Computed values

a-InGaZnO (In:Ga:Zn = 1:2:1), O atom (of those within 4 Å) whose 1s level changes most at an O vacancy holding one H (charge -1; with two electrons trapped on metals) by LAK on r2SCAN geometries (remark: such values missed their lab check; a learned potential made the glass; some sites may ionize in a larger cell; some sites aren't minima in HSE06; some sites include a lasting rearrangement of the glass; most sites are probably less stable than at charge +1) -> size of the quadrupole coupling C_Q of ¹⁷O (mean over 28 sites) 4.03 MHz, size of the quadrupole coupling C_Q of ¹⁷O (lowest of 28 sites) 0.99 MHz, size of the quadrupole coupling C_Q of ¹⁷O (highest of 28 sites) 5.70 MHz, scatter (1σ) of the size of the quadrupole coupling C_Q of ¹⁷O (over 28 sites) 1.11 MHz, size of the quadrupole coupling C_Q of ¹⁷O (mean over the 5 sites where it's bonded to 2 Ga and 1 Zn) 4.65 MHz, size of the quadrupole coupling C_Q of ¹⁷O (mean over the 5 sites where it's bonded to 1 In and 2 Ga) 4.86 MHz
amorphous ternary oxide containing gallium and zinc in a mole ratio of 1 to 1, O atom (of those within 4 Å) whose 1s level changes most at an O vacancy holding one H (charge -1; with two electrons trapped on metals) by HSE06 on r2SCAN geometries (remark: such values missed their lab check; a learned potential made the glass; some sites may ionize in a larger cell; some sites aren't minima in HSE06; some sites include a lasting rearrangement of the glass) -> size of the quadrupole coupling C_Q of ¹⁷O (mean over the 3 sites where it's bonded to 3 Ga) 5.15 MHz, size of the quadrupole coupling C_Q of ¹⁷O (mean over the 7 sites where it's bonded to 1 Ga and 2 Zn) 4.87 MHz